Calculated properties

Sn4NbHf (I4/mcm, #140) by r²SCAN => calculated band gap with spin-orbit coupling 0.00 eV
Mn3O4 (manganese(II,III) oxide) (I41/a, #88) by HSE06 => calculated band gap 2.87 eV
AlZn2La2 (C2/m, #12) by r²SCAN => electrons per atom (filled shells, La 5d) 2.5, band centre from the Fermi level (filled shells, La 5d) -1.60 eV, electrons per atom (filled shells, La 4f) 0.1, band centre from the Fermi level (filled shells, La 4f) -1.09 eV, electrons per atom (filled shells, Zn 3d) 9.9, band centre from the Fermi level (filled shells, Zn 3d) -7.21 eV
C7H5F2NO (P21, #4) by r2SCAN+rVV10 => electrons per atom (filled shells, C 2p) 2.6, band centre from the valence band top (filled shells, C 2p) -5.09 eV, electrons per atom (filled shells, H 1s) 0.7, band centre from the valence band top (filled shells, H 1s) -6.16 eV, electrons per atom (filled shells, O 2p) 4.7, band centre from the valence band top (filled shells, O 2p) -3.19 eV
Mg23Ce6Ge (Fm-3m, #225) by r²SCAN => mean Bader basin volume (Ce) 28.5 Å³, mean Bader basin volume (Mg) 24.8 Å³, mean Bader basin volume (Ge) 34.4 Å³
RuZr6Te2 (P-62m, #189) by r²SCAN => colour CIELAB (L*) 79, colour CIELAB (a*) 0.00, colour CIELAB (b*) 3, colour CIELAB (C*) 3
VBiAgO5 (C2/c, #15) by r²SCAN => mean Bader basin volume (Ag) 20.4 Å³, mean Bader basin volume (Bi) 14.9 Å³, mean Bader basin volume (V) 7.6 Å³, mean Bader basin volume (O) 15.5 Å³
RhCoBaGe2 (I-4m2, #119) by r²SCAN => calculated band gap 0.00 eV
Y5Bi4Te (Immm) by r2SCAN+rVV10 => mean Bader basin volume (Y) 17.4 Å³, mean Bader basin volume (Bi) 44.5 Å³, mean Bader basin volume (Te) 42.4 Å³
SnTi2O6 (P-31m, #162) by r2SCAN shifted to the HSE06 gap => refractive index at long wavelengths 2.26, electronic permittivity 5.12, refractive index at 589 nm 2.35, birefringence at long wavelengths 0.142, birefringence at 589 nm 0.155, Abbe number 21
NbSc2MgN4 (P2/m, #10) by r²SCAN => shear modulus 173 GPa, Young's modulus 413 GPa, Poisson ratio 0.20, density 5.05 g/cm³, hydrostatic bulk modulus 226 GPa, universal anisotropy index 0.03
InRh4Ca2Sb3 (P-4m2, #115) by r²SCAN (remark: metallic, and in good metals electrons carry most of the heat) => bulk over shear modulus 3.51, longitudinal sound speed 4.43 km/s, transverse sound speed 2.01 km/s, mean sound speed 2.27 km/s, Debye temperature 245 K, minimum lattice thermal conductivity 0.62 W/(m K)